Computed values

monoclinic HfO2, Al–S defect pair (Al_Hf–S_O), charge 0, spin 1/2, on the O site with 3 Hf at a mean 2.08 Å, about C1 symmetry, nucleus: Hf with 7 O at 2.04 to 2.27 Å, 3.53 Å from the atom with the most spin; DD-PBE0 on HSE06 geometries (remark: this charge is never the stable one; the isotropic part lacks core polarization); ¹⁷⁷Hf Fermi contact hyperfine interaction -8.71 MHz; ¹⁷⁷Hf anisotropic hyperfine parameter b (A∥ = a + 2b) 0.43 MHz